First-principles data

Calculations on an O atom (bonded to 1 In, 1 Ga and 2 Zn; 3.18 Å from the defect) at interstitial H (charge -1; as H on metal; nearest metals In at 1.8 Å, Ga at 2.2 Å, Zn at 2.3 Å, In at 3.1 Å and In at 3.3 Å) in a-InGaZnO (In:Ga:Zn = 3:1:2) with DFT-r2SCAN (remark: such values missed their lab check; a learned potential made the glass; usually not the lowest form at this charge) yield a quadrupole coupling C_Q of ¹⁷O of 2.52 MHz and a field-gradient asymmetry η of 0.88.
With transition-state theory on r2SCAN+rVV10, we obtain for the reaction Zr-O + H2O → Zr-OH + H-O of one molecule with one Zr-O bond in ZrO2 (amorphous) (a single typical 2.02 Å bond between the attacked Zr (bound to 7 O) and the leaving O (bound to 3 Zr, angles to the bond 107° and 145°)) (remark: not checked against measurements; a learned potential made the glass; other bonds change too; the search is unsure in glasses with a metal; includes the molecule's move from another atom, where it may react more easily; rough, as the saddle's unstable mode wasn't resolved; the attacked bond doesn't fully break; no tunnelling or back reaction) a log10 of the rate constant in s⁻¹ (once the molecule is beside the bond, 400 °C) of 7.0 and a log10 of the rate constant in s⁻¹ (once the molecule is beside the bond, 900 °C) of 10.0.
Calculations on Al on Ge's site in diamond-cubic Ge in Fd-3m (charge -1, no free-carrier scattering) with PBEsol (partly with r2SCAN force constants) + T-matrix and Boltzmann transport (remark: the same calculation in r2SCAN missed its lab check on dopants that give free carriers; the host's gap nearly or wholly closes in this functional) yield a lattice thermal conductivity at 300 K (1e17 defects/cm³) of 49.9 W/(m K), a lattice thermal conductivity at 300 K (1e18 defects/cm³) of 49.8 W/(m K), a lattice thermal conductivity at 300 K (1e19 defects/cm³) of 48.9 W/(m K), a lattice thermal conductivity at 300 K (1e20 defects/cm³) of 42.4 W/(m K) and a lattice thermal conductivity at 300 K (1e21 defects/cm³) of 24.7 W/(m K).
With HSE06 on r2SCAN geometries, we obtain for an H atom (neighbours Zn at 1.77 Å (which has 3 O), In at 1.91 Å (4 O); nearest O at 2.80 and 2.83 Å) at an O vacancy holding one H (charge -1; as H on metal; the missing O was bonded to 1 In and 3 Zn; nearest metals Zn at 1.7 Å, In at 2.0 Å, Zn at 2.3 Å, Zn at 3.1 Å and Zn at 3.2 Å) in amorphous InGaZnO4 of low density (4.75 g/cm³) (remark: such values missed their lab check, which had only other elements; a learned potential made the glass; it may ionize in a larger cell; metals trap two of the electrons, and in HSE06 such forms are almost never as stable as charge +1) a quadrupole coupling C_Q of ²H of 0.047 MHz and a field-gradient asymmetry η of 0.53.
With r2SCAN+rVV10//rev-vdW-DF2, we obtain for the reaction Mo(N(CH3)2)3(NH)* → Mo(HN(CH3)2)(N(CH3)2)2N* on Mo/N-terminated β-Mo2N(001) (remark: the same calculation in rev-vdW-DF2 missed its lab check) an activation barrier from the adsorbed reactant of 1.39 eV.
With a mean-field microkinetic model on optB88-vdW//rev-vdW-DF2 (worse than guessing on published processes), we obtain for thermal ALD of Mo on Mo(321) from MoCl4, then NH3 (doses: 10 Pa for 2 s then 100 Pa for 10 s, with 5 s purges) (remark: this model missed its lab check; every site acts as a step edge in the model; saturation is unsure, as dense layers rebuild the surface; no growth of Mo, with solid MoN favoured; that may be false, as this functional puts deposition too far uphill) a net Mo growth per cycle (100 °C) of 0.00 atoms/nm² and a net Mo growth per cycle (200 °C) of 0.00 atoms/nm².
With r2SCAN+rVV10, we obtain for the reaction Si-H + HF → Si-F + H2 of one molecule with one Si-H bond in hydrogenated amorphous SiCN with 21 atomic percent hydrogen (simulated as Si46N32C26H28) (r(Si–H) = 1.47 Å, one bond selected for low E_TS, attacked Si CN = 1 (H) + 2 (N) + 1 (C), leaving H CN = 1 (Si)) (remark: this method missed its lab check on reaction energies; the glass is a bond-switching model; this glass's gap and easiest reactions may be those of defects) a reaction energy (from the free gas and the empty glass, with the by-product removed to the gas, negative if favourable) of -1.31 eV.
With r2SCAN-D4//ωB97X-D3(BJ), we obtain for the gas-phase dissociative electron attachment e⁻ + Ir(C5Me5)(cod) → Ir(cod)⁻ + C5Me5 (cod: 1,5-cyclooctadiene) (remark: not checked against measurements) a thermochemical threshold energy at 0 K of 4.23 eV.
Calculations on the gas-phase dissociative ionization e⁻ + Zr(MeCp)2Me(OMe) → Zr(MeCp)2Me + OCH3⁺ (rearranged) + 2 e⁻ with PBE0-D3(BJ)//ωB97X-D3(BJ) (remark: not checked against measurements) yield a thermochemical threshold energy at 0 K of 11.50 eV.
With B3LYP-D4/C-PCM with no outer waters, we obtain for aqueous-phase [Au(C2H4NO2)(H2O)] (linear, singlet, ligand bound by 1 amine N; ligand, in any protonation state: glycinate) a O-H bond length of the most positive H of 0.974 Å, a zero-point energy of 250.2 kJ/mol and a coordination number of Au of 2.
Calculations on F interstitial migration in CoAl in Pm-3m (in 1 bar HF + 1 bar H2, dilute limit assumed, compound phases excluded) with RPBE + harmonic transition-state theory on rescaled r2SCAN geometries and vibrations (remark: not checked against measurements; run without spin, though r2SCAN would give the crystal moments) yield a log10 of the permeability in atoms/(m s) (100 °C) of -40.3, a log10 of the permeability in atoms/(m s) (400 °C) of -14.3 and a log10 of the permeability in atoms/(m s) (800 °C) of -2.2.
Calculations on a Ga atom (bonded to 4 As at 2.49 Å; 8.1 Å into the In0.5Ga0.5As from the interface) in a stack of fully strained In0.5Al0.5As epilayer on In0.5Ga0.5As(001) with DFT-HSE06 (remark: one small model of the interface; the alloy is an ordered stand-in) yield an intrinsic-atomic-orbital (IAO) charge of Ga (ground state) of 0.11 e.
Calculations on a shorted capacitor of tetragonal (P4mm) PbTiO3 (001) between Pt(001) electrodes (17 cation planes thick, ending in PbO, at -3% biaxial strain, fcc Pt strained to fit the film, abrupt single-domain model) with HSE06 band edges on the r2SCAN+rVV10 line-up (remark: this method missed its lab check) yield an electron barrier (interface that the polarization points away from) of 2.22 eV, an electron barrier (interface that the polarization points toward) of 1.43 eV, a hole barrier (interface that the polarization points away from) of 0.78 eV and a hole barrier (interface that the polarization points toward) of 1.58 eV.
Calculations on the band of the rock of SiH3 bonded to Si (mixed with the antisymmetric Si-C stretch of C bonded to four Si; rock of SiH2 bonded to C and Si; the higher in wavenumber of 2 such; one mode per cell) at the reacting site after the step Si2H6(g) → Si2H5* + H* (at the two atoms of one dimer (bare Si and bare C)) on adsorbate-free Si(001)-(2x1) (lateral cell size 2.4 nm²) with rev-vdW-DF2 (remark: the product may have lower forms; less sure, as it couples to atoms that were held) yield a harmonic wavenumber of 509 cm-1.
With ωB97M(2)//PBE0-D3(BJ), we obtain for the gas-phase reaction SbH2(OH) → SbH + H2O (remark: not checked against measurements; the products need a change of spin) an activation enthalpy at 298 K (one step) of 204.7 kJ/mol.
Calculations on V_O–2F complex near the interface of a-HfO2 on a-In2O3 (1.0 Å from interface 1 on the amorphous HfO2 side) with HISS (remark: one site in one model; a lower structure may be missing; not checked against measurements) yield a passivation reaction energy (negative if exothermic) exchanging atoms with F2 molecules (Fermi level at mid-gap of amorphous In2O3) of -5.68 eV and a passivation reaction energy (negative if exothermic) from 2 HF, releasing H2 (Fermi level at mid-gap of amorphous In2O3) of 0.41 eV.